DFT results

orthorhombic Nb5Cr intermetallic (space group Cmmm, #65)
functional: r2SCAN meta-GGA
maximum first-shell Nb–neighbour separation r_max: 3.444 Å